Task: estimate the PBEsol at r²SCAN's lattice result for a Na dopant on an In site in bixbyite In2O3 [Ia-3] (charge state -2, S6 symmetry).
Answer: mean distance from Na to 6 O neighbours (for the defect's Na) 2.332 Å